| Compound | Space group | Case | Method | Remark | Result |
|---|---|---|---|---|---|
| TlPS3 | Immm | - | r²SCAN+SOC | - | computed min. direct gap 2.111 eV |
| ordered AuIn0.5Al1.5 | P-4m2 | substitutional germanium impurity at the indium site, 1 in 4 | HSEsol | - | density of states within about 0.4 eV of the Fermi energy 0.240 states/eV per atom |
| HfZr4Ag | P4/mmm | neutral C interstitial, 24-atom cell, from the pure elements | DFT-HSE06 | doubtful: it includes the strain energy of another functional's geometry | defect formation enthalpy ΔHf -2.2 eV |
| Zr4BN3 | Pm-3m | neutral nitrogen monovacancy, 32-atom cell | DFT-r2SCAN | - | average displacement of first-nearest-neighbor atoms away from the defect site 0.088 Å; maximum atomic displacement in the host lattice 0.094 Å |
| CdHg2SeTe2 | Cmc2_1 | - | DFT-PBEsol | - | volume 32 A^3/atom |
| ordered Y3Sc0.5Ga0.5N4 | R-3m | neutral yttrium monovacancy (site 2 of 3), 48-atom cell | DFT-r2SCAN | doubtful: the moment doesn't fit the electron count, so bands are partly filled on this k-mesh | total spin magnetic moment of the cell 2.28 μ_B; maximum local spin moment 0.313 μ_B |
| Mg6La3Zn3AsP8 | P-62m | middle pair | MACE-MPA-0 (machine-learned potential) | - | pair association energy (negative favors association) 0.032 eV |
| Rh2Ni5Al7 | P2/m | neutral rhodium on the aluminum site (site 4 of 4), 28-atom cell, from the pure elements | r²SCAN+rVV10 | doubtful: it includes the strain energy of another functional's geometry | defect formation enthalpy ΔHf 2.2 eV |
| (110) MgZr3Ti2 surface | P4/mmm | 8.5 Å film | DFT-r2SCAN | - | density of states within about 0.2 eV of the Fermi energy 1.399 states/eV per atom |
| SrAu2Al2 | - | (100) film, about 9 Å thick (on the ordered crystal's own axes), with In for the outermost Al | DFT-PBEsol | - | avg. NN distance rNN 2.729 Å; separation of the outermost nuclei along the surface normal 7.283 Å; substituent–host NN distance in the slab 2.728 Å |
| K2SCl6 | Fm-3m | - | DFT-HSE06 | - | formation enthalpy -1.0 eV atom⁻¹ |
| Cs2WOBrCl4 | I4mm | - | AM05 | doubtful: the average over energy may be far from the value at the Fermi level itself, and can even change the other way | density of states within about 0.4 eV of the Fermi energy 0.296 states/eV per atom |
| CsNaMgO2 | C2/c | (110) surface, 10.0 Å film | SCAN+rVV10 | doubtful: it includes the strain energy of another functional's geometry | specific surface energy 0.6 J/m^2 |
| Fe7Ga3 | C2/m | - | PET-OMat-S (machine-learned potential) | without LO-TO splitting | highest Γ-point phonon frequency 273 cm⁻¹ |
| (100) SrAu5Zn surface | I-4m2 | 7.1 Å film | r²SCAN-L | doubtful: it includes the strain energy of another functional's geometry | specific surface energy 0.8 J/m^2 |
| sanguite (potassium trichloridocuprate(II)) | - | (001) slab, 8.6 Å film | vdW-DF2 | not the ground state | maximum local spin moment 0.178 μ_B |
| ordered PbS0.25Se0.75 | P2_1/m | neutral selenium monovacancy (site 3 of 3), 32-atom cell, from the pure elements | DFT-HSE06 | - | defect formation enthalpy ΔHf 2.3 eV |
| La2Y2Sn2O | I4/mmm | neutral Sn vacancy, 35-atom cell, from the pure elements | DFT-r2SCAN | - | defect formation enthalpy ΔHf 3.7 eV |
| Sc10In3Te3 | P-62m | - | DFT-r2SCAN | - | lattice constant a 8.441 Å; cell length c 6.007 Å |
| ordered K0.5Na0.5Sr0.5Ca0.5Br3 | R3 | - | DFT (LDA) | - | electron effective mass m* 0.33 m_0 |
| Cr3Ge | Pm-3n | substitutional tungsten impurity at the chromium site, 1 in 24 | DFT-r2SCAN | - | lattice constant a 4.568 Å; avg. dopant–NN distance (14 neighbors) 2.681 Å; per-atom volume change ΔV/V0 1.435 % |
| Be4Sn4P4Bi3Sb | P1 | - | AM05 | doubtful: it includes the strain energy of another functional's geometry | E_mix (ref. BeSnPBi and BeSnPSb, both Cc) 1.114 meV atom⁻¹ |
| (100) YMnNiGe2 surface | I-4m2 | 6.0 Å film | DFT-r2SCAN | - | specific surface energy 1.6 J/m^2 |
| Au12InSi | R-3 | - | DFT-PBEsol | - | density of states within about 0.4 eV of the Fermi energy 0.277 states/eV per atom; E_mix (ref. Au6Si and Au6In, both R-3) -17.48 meV atom⁻¹ |